DFT results

With HSE12, we obtain for RbSbSn (R3m, no. 160) (on the lattice of RbSnAs) a calculated electronic band gap of 1.2 eV.